Calculated properties

compound, system, method, "distance from the Nb atom to its nearest neighbour, O (charge -4) [Å]", displacement of the Nb atom from the lattice site (charge -4) [Å], "distance from the Nb atom to its nearest neighbour, O (charge -5) [Å]", displacement of the Nb atom from the lattice site (charge -5) [Å]
hafnon (HfO4Si), Nb_{Si}, DD-RSH-CAM, 1.99, 0.43, 2.01, 0.51